First-principles data

crystal	space group	case	functional	remark	result
C-type La₂O₃	-	N at the O position (NO), Δμ_i = 0 for all elements, relative to the elemental phases	rev-vdW-DF2 with HSE06 band edges	not checked against measurements	formation energy with Fermi level in mid gap 5.09 eV; most stable charge with Fermi level in mid gap -1 e
α-As2Te3	C2/m	Ir on As's site, on the 4i site with 6 Te neighbours at a mean 2.87 Å, with the pure elements as reservoirs	rev-vdW-DF2 with HSE06 band edges	a lower state may be missing; not checked against measurements	formation energy with Fermi level in mid gap -0.46 eV; most stable charge with Fermi level in mid gap 0.00 e
triclinic Ge₄S₃Se	#2	Al interstitial defect (Alᵢ), atomically ordered alloy, each species in equilibrium with its pure elemental phase	HSE06	a lower state may be missing; not checked against measurements	formation energy with Fermi level in mid gap 0.52 eV; most stable charge with Fermi level in mid gap 1 e; formation energy with Fermi level at valence band top (charge +3) -1.26 eV; formation energy with Fermi level at valence band top (charge +1) -0.29 eV
MgZnSe2	P-4m2	Al on Zn's site, an ordered alloy, with the pure elements as reservoirs	rev-vdW-DF2 with HSE06 band edges	not checked against measurements	formation energy with Fermi level in mid gap -0.56 eV; most stable charge with Fermi level in mid gap 1 e
luzonite AlAs₄Ga₃	-	Ar interstitial defect (Arᵢ), atomically ordered alloy, each species in equilibrium with its pure elemental phase	r²SCAN with HSE06 band edges	a lower state may be missing; not checked against measurements	formation energy with Fermi level in mid gap 4.72 eV; most stable charge with Fermi level in mid gap 0.00 e
cubic Al₈As₇Sb	#216	O at the As position (OAs), ordered alloy, 24g site, 4 Al nearest neighbours at a mean 2.47 Å, elemental reservoirs	HSE06	not checked against measurements	formation energy with Fermi level in mid gap -1.34 eV; most stable charge with Fermi level in mid gap 1 e; formation energy with Fermi level at valence band top (charge +1) -2.17 eV; formation energy with Fermi level at valence band top (charge -1) -0.16 eV
rhombohedral Bi₂Se₃	-	Na at the Bi position (NaBi), Δμ_i = 0 for all elements, relative to the elemental phases	rev-vdW-DF2 with HSE06 band edges	not checked against measurements	formation energy with Fermi level in mid gap -0.35 eV; most stable charge with Fermi level in mid gap -2 e
ferroelectric LiO₃Ta	#161	Ni interstitial defect (Niᵢ), Δμ_i = 0 for all elements, relative to the elemental phases	HSE06	a lower state may be missing; a hybrid suits this metal reservoir poorly; not checked against measurements	formation energy with Fermi level in mid gap -0.57 eV
BN	F-43m	interstitial Mn, with the pure elements as reservoirs	HSE06	a lower state may be missing; a hybrid suits this metal reservoir poorly; not checked against measurements	formation energy with Fermi level in mid gap 12.02 eV; most stable charge with Fermi level in mid gap 1 e; formation energy with Fermi level at valence band top (charge +2) 8.25 eV; formation energy with Fermi level at valence band top (charge +1) 9.12 eV; formation energy with Fermi level at valence band top (charge 0) 13.89 eV; formation energy with Fermi level at valence band top (charge -1) 18.88 eV
tetragonal AlGaSb₂	#115	N interstitial defect (Nᵢ), atomically ordered alloy, each species in equilibrium with its pure elemental phase	r²SCAN+rVV10 with HSE06 band edges	a lower state may be missing; not checked against measurements	formation energy with Fermi level in mid gap 1.22 eV; most stable charge with Fermi level in mid gap 0.00 e
stibnite S₃Sb₂	#62	Ca at the Sb position (CaSb), at the 4c position, 6 × S at ⟨d⟩ = 2.84 Å, Δμ = 0 for every species exchanged, relative to its elemental phase	rev-vdW-DF2 with HSE06 band edges	a lower state may be missing; not checked against measurements	formation energy with Fermi level in mid gap -3.70 eV; most stable charge with Fermi level in mid gap -1 e
rhombohedral Bi₂Te₃	-	Ge at the Bi position (GeBi), Δμ_i = 0 for all elements, relative to the elemental phases	HSE06	not checked against measurements	formation energy with Fermi level in mid gap 0.59 eV; most stable charge with Fermi level in mid gap -1 e; formation energy with Fermi level at valence band top (charge +1) 0.93 eV; formation energy with Fermi level at valence band top (charge -1) 1.02 eV
tetragonal AlInP₂	#115	As at the P position (AsP), Δμ_i = 0 for all elements, relative to the elemental phases	r²SCAN with HSE06 band edges	not checked against measurements	formation energy with Fermi level in mid gap 0.15 eV; most stable charge with Fermi level in mid gap 0.00 e
inverse spinel O₄SnZn₂	#91	Re at the Zn position (ReZn), site 4a, first shell 6 × O at 2.13 Å on average, μ_i = μ_i(elemental)	r²SCAN with HSE06 band edges	not checked against measurements	formation energy with Fermi level in mid gap 0.05 eV; most stable charge with Fermi level in mid gap 2 e
rhombohedral AlLaO₃	-	In at the Al position (InAl), Δμ_i = 0 for all elements, relative to the elemental phases	rev-vdW-DF2 with HSE06 band edges	not checked against measurements	formation energy with Fermi level in mid gap 5.78 eV; most stable charge with Fermi level in mid gap 0.00 e
ζ-Nb₂O₅	-	Ag interstitial defect (Agᵢ), Δμ_i = 0 for all elements, relative to the elemental phases	r²SCAN with HSE06 band edges	a lower state may be missing; not checked against measurements	formation energy with Fermi level in mid gap 1.07 eV; most stable charge with Fermi level in mid gap 1 e
monoclinic BiSbTe₃	#10	Sr at the Bi position (SrBi), atomically ordered alloy, each species in equilibrium with its pure elemental phase	r²SCAN+rVV10 with HSE06 band edges	an unsure finite-size correction; not checked against measurements	formation energy with Fermi level in mid gap -2.95 eV; most stable charge with Fermi level in mid gap -1 e
cubic Al₄AsSb₃	#215	Si at the As position (SiAs), atomically ordered alloy, each species in equilibrium with its pure elemental phase	rev-vdW-DF2 with HSE06 band edges	not checked against measurements	formation energy with Fermi level in mid gap 1.37 eV; most stable charge with Fermi level in mid gap -1 e
monoclinic As₂Se₃	#14	Cr at the As position (CrAs), 4e site, 3 × Se at avg. 2.42 Å, all Δμ = 0 vs. the pure elements	rev-vdW-DF2 with HSE06 band edges	not checked against measurements	formation energy with Fermi level in mid gap 0.10 eV; most stable charge with Fermi level in mid gap 0.00 e
ferroelectric LiNbO₃	-	Ag at the Nb position (AgNb), Δμ_i = 0 for all elements, relative to the elemental phases	r²SCAN with HSE06 band edges	not checked against measurements	formation energy with Fermi level in mid gap 11.69 eV; most stable charge with Fermi level in mid gap -2 e
cubic MgSe₈Zn₇	#216	Ba at the Mg position (BaMg), atomically ordered alloy, each species in equilibrium with its pure elemental phase	r²SCAN with HSE06 band edges	not converged with the cell's size; not checked against measurements	formation energy with Fermi level in mid gap 0.68 eV; most stable charge with Fermi level in mid gap 0.00 e
orthorhombic MoO₃	-	Br at the O position (BrO), at the 4c position, 1 × Mo at ⟨d⟩ = 1.67 Å, Δμ = 0 for every species exchanged, relative to its elemental phase	r²SCAN+rVV10 with HSE06 band edges	a lower state may be missing; not converged with the cell's size; not checked against measurements	formation energy with Fermi level in mid gap 1.92 eV; most stable charge with Fermi level in mid gap 1 e
cubic CdMg₃Te₄	#215	H at the Te position (HTe), atomically ordered alloy, each species in equilibrium with its pure elemental phase	r²SCAN+rVV10 with HSE06 band edges	not checked against measurements	formation energy with Fermi level in mid gap 2.81 eV; most stable charge with Fermi level in mid gap 1 e
Al₂MgO₄ spinel	#227	Pd interstitial defect (Pdᵢ), Δμ_i = 0 for all elements, relative to the elemental phases	HSE06	a lower state may be missing; a hybrid suits this metal reservoir poorly; not checked against measurements	formation energy with Fermi level in mid gap 6.83 eV; most stable charge with Fermi level in mid gap 1 e; formation energy with Fermi level at valence band top (charge +3) -1.32 eV; formation energy with Fermi level at valence band top (charge +2) 0.43 eV; formation energy with Fermi level at valence band top (charge +1) 3.24 eV; formation energy with Fermi level at valence band top (charge 0) 7.29 eV
cubic Al₃InP₄	#215	Br at the P position (BrP), atomically ordered alloy, each species in equilibrium with its pure elemental phase	HSE06	not checked against measurements	formation energy with Fermi level in mid gap 1.19 eV; most stable charge with Fermi level in mid gap 2 e; formation energy with Fermi level at valence band top (charge +2) -1.21 eV; formation energy with Fermi level at valence band top (charge +1) 0.70 eV; formation energy with Fermi level at valence band top (charge 0) 2.69 eV
ZrSiO4	I41/amd	Ca on Zr's site, with the pure elements as reservoirs	r²SCAN with HSE06 band edges	not checked against measurements	formation energy with Fermi level in mid gap 3.58 eV; most stable charge with Fermi level in mid gap -2 e
cubic Al₃As₄In	#215	Mg interstitial defect (Mgᵢ), atomically ordered alloy, each species in equilibrium with its pure elemental phase	HSE06	a lower state may be missing; not checked against measurements	formation energy with Fermi level in mid gap 1.22 eV; most stable charge with Fermi level in mid gap 2 e; formation energy with Fermi level at valence band top (charge +2) -0.93 eV
hexagonal MoTe₂	-	vanadium at the Mo position, Δμ_i = 0 for all elements, relative to the elemental phases	r²SCAN+rVV10 with HSE06 band edges	not checked against measurements	formation energy with Fermi level in mid gap -0.17 eV; most stable charge with Fermi level in mid gap -1 e
CuAu-ordered GaAlAs2	P-4m2	interstitial Ni, an ordered alloy, with the pure elements as reservoirs	HSE06	a lower state may be missing; a hybrid suits this metal reservoir poorly; not checked against measurements	formation energy with Fermi level in mid gap 1.20 eV; most stable charge with Fermi level in mid gap 0.00 e; formation energy with Fermi level at valence band top (charge +1) 0.51 eV; formation energy with Fermi level at valence band top (charge 0) 1.20 eV
γ-InSe	-	Pd interstitial defect (Pdᵢ), Δμ_i = 0 for all elements, relative to the elemental phases	r²SCAN+rVV10 with HSE06 band edges	a lower state may be missing; not checked against measurements	formation energy with Fermi level in mid gap 0.26 eV; most stable charge with Fermi level in mid gap 0.00 e
hafnon (HfO₄Si)	-	Ag interstitial defect (Agᵢ), Δμ_i = 0 for all elements, relative to the elemental phases	r²SCAN with HSE06 band edges	a lower state may be missing; not checked against measurements	formation energy with Fermi level in mid gap 5.58 eV; most stable charge with Fermi level in mid gap 1 e
cubic Al₃GaP₄	#215	Ce at the Al position (CeAl), atomically ordered alloy, each species in equilibrium with its pure elemental phase	HSE06	a hybrid suits this metal reservoir poorly; not checked against measurements	formation energy with Fermi level in mid gap 0.01 eV; most stable charge with Fermi level in mid gap 0.00 e; formation energy with Fermi level at valence band top (charge +1) -0.04 eV; formation energy with Fermi level at valence band top (charge 0) 0.01 eV